Calculated properties

Within learned potential, on a structure that it relaxed and DFT didn't, the ordered ZrSb₀.₅P₀.₅ (11-20) surface in P6₃/mmc (slab: large) is found to have an adsorption energy of OH by a learned potential, on a structure that it relaxed and DFT didn't of -2.357 eV.

the orthorhombic TmVO₃ (121) surface (slab: large) was studied in learned potential, on a structure that it relaxed and DFT didn't, where its adsorption energy of OH by a learned potential, on a structure that it relaxed and DFT didn't equals -1.77 eV, its adsorption energy of OOH by a learned potential, on a structure that it relaxed and DFT didn't equals 1.58 eV and its adsorption energy of OH less that of OOH by a learned potential, on a structure that it relaxed and DFT didn't equals -3.342 eV.